HSE06 hybrid DFT gives Y3Se4 (space group R-3m, No. 166) a density of states within about 0.2 eV of the Fermi energy of 0.237 states/eV per atom. r2SCAN meta-GGA gives MnFe6 (space group C2/m) (remark: not the ground state; doubtful: it includes the strain energy of another functional's geometry) a ΔEf of 0.47 eV per atom. GGA-PBEsol predicts that Cs3KAg2Sb2 (space group Pm, No. 6) (remark: doubtful) has a CBM effective mass of 0.43 m_0. r2SCAN meta-GGA predicts that ScGeIO6 (space group P312) (remark: doubtful: two programs disagree under PBEsol) has a ΔEf of -1.45 eV per atom. WC predicts that Y3AlO6 (space group R3, No. 146) (at a pressure of 3 GPa) has a computed bandgap of 4.61 eV. GGA-PBEsol predicts that Ga2Al5P4As3 (space group R3m, No. 160) ((10-10)-plane biaxial strain: +1.5%, cell clamped out of plane) (remark: doubtful) has a CBM effective mass of 0.35 m_0. vdW-DF-C09 gives LaCdAg3Si2 (space group Amm2, No. 38) (remark: doubtful: it includes the strain energy of another functional's geometry) a ΔEf of -0.35 eV per atom. r2SCAN meta-GGA predicts that Ca2ZnO3 (space group P-3m1) has a ΔEf of -2.64 eV per atom. HSE06 hybrid DFT predicts that HfTiGe2O8 (space group I-4, No. 82) ((001) biaxial strain, ε = -0.8%) has a computed minimum vertical band gap of 4.421 eV and a median of the optical transition energies of 9.758 eV. BEEF-vdW predicts that MnPt4Li3 (space group Pmmm, No. 47) (remark: doubtful: it includes the strain energy of another functional's geometry) has a ΔEf of -0.52 eV per atom. MACE-MPA-0 (machine-learned potential) predicts that K2TaRuO6 (space group Fm-3m, No. 225) (remark: not the ground state) has a Hill-averaged shear modulus GH of 85.51 GPa, a VRH Young's modulus of 218.9 GPa, an elastic tensor component C11 of 322.9 GPa, an elastic tensor component C12 of 87.66 GPa, an elastic tensor component C44 of 68.94 GPa and a Poisson's ratio νH in the Hill approximation of 0.280. r2SCAN meta-GGA gives Sr4AgCu3 (space group Pmm2, No. 25) (under uniaxial strain of +1% in the [100] direction, other dimensions fixed) a mean nearest-neighbour distance of 2.898 Å, a min. Cu–1NN distance of 2.528 Å and a d_max from Cu to its first coordination shell of 2.671 Å. HSE06+BSE predicts that TlHF2 (space group P63/mmc) has a ground-state direct-exciton binding energy of 1.283 eV, a photon energy of the first optically allowed exciton resonance of 4.288 eV and a real part of the complex refractive index at 589 nm with excitonic effects of 1.760. rev-vdW-DF2 predicts that Sn3VSe3Te5 (space group P3m1) has a net magnetic moment μ of 0.13 μ_B/atom. TASK predicts that AgCu2PSe4 (space group P-42m, No. 111) has a CBM effective mass of 0.80 m_0. GGA-PBEsol gives CoAg7 (space group I4/mmm, No. 139) an aggregate shear-wave velocity VS of 1.956 km s⁻¹ and a Debye temperature from elastic constants of 259.9 K.